| compound | space group | system | method | remark | result |
|---|---|---|---|---|---|
| Ga3AlN3As | P3m1 | - | GGA-PBE | - | mean density of states in a window of roughly ±0.4 eV centred on EF 0.143 states/eV per atom |
| Sn2Si3CGe4 | Imm2 | - | r²SCAN | - | mean density of states in a window of roughly ±0.4 eV centred on EF 0.113 states/eV per atom |
| WGeSi | I4mm | In substituting for Ge, 1 in 9 | GGA-PBEsol | - | mean density of states in a window of roughly ±0.4 eV centred on EF 0.222 states/eV per atom |
| B4Ta3 | Immm | - | SCAN | - | mean density of states in a window of roughly ±0.4 eV centred on EF 0.258 states/eV per atom |
| C2GeSi2Sn | Cm | V_C× center (next to 3 Si and 1 Sn), 36-atom supercell | GGA-PBEsol | - | mean density of states in a window of roughly ±0.4 eV centred on EF 0.147 states/eV per atom |
| As2BaNiRu | I-4m2 | V_Ru× center, 25-atom supercell | r²SCAN | - | mean density of states in a window of roughly ±0.4 eV centred on EF 0.653 states/eV per atom |
| Hf3O8V | C2/m | - | GGA-PBEsol | doubtful | mean density of states in a window of roughly ±0.4 eV centred on EF 0.278 states/eV per atom; spin polarisation in the vicinity of the Fermi level 99.14 % |
| molybdenum monoboride | I4_1/amd | (110) slab, 6.6-Å-thick slab | GGA-PBEsol | - | mean density of states in a window of roughly ±0.4 eV centred on EF 0.510 states/eV per atom |
| MoRe | R-3m | V_Mo× center, 32-atom supercell | GGA-PBE | - | mean density of states in a window of roughly ±0.4 eV centred on EF 1.000 states/eV per atom |
| NbS4Ti | P-1 | - | r²SCAN+rVV10 | - | mean density of states in a window of roughly ±0.4 eV centred on EF 0.393 states/eV per atom |
| MoNiP | P-62m | P_Mo× center, 27-atom supercell | r²SCAN+SOC | - | mean density of states in a window of roughly ±0.4 eV centred on EF 0.531 states/eV per atom |
| AlFe3H | Pm-3m | Al_Fe× center, 40-atom supercell | RPBE | - | mean density of states in a window of roughly ±0.4 eV centred on EF 0.755 states/eV per atom; spin polarisation in the vicinity of the Fermi level -65.37 %; total spin moment per cell 43.86 Bohr magnetons; highest spin moment of any atom 2.113 Bohr magnetons |
| LaNiBN | P4/nmm | S substituting for N, 12.5% S | WC | - | mean density of states in a window of roughly ±0.4 eV centred on EF 0.415 states/eV per atom |
| C2TaV | P4/mmm | - | GGA-PBE | - | mean density of states in a window of roughly ±0.4 eV centred on EF 0.498 states/eV per atom |
| C5Nb2TaW3 | Cm | - | DFT-LDA | - | mean density of states in a window of roughly ±0.4 eV centred on EF 0.388 states/eV per atom |
| AlCu6Ti | Pmm2 | V_Cu× center (site 1 of 4), 32-atom supercell | r²SCAN | - | mean density of states in a window of roughly ±0.4 eV centred on EF 0.440 states/eV per atom |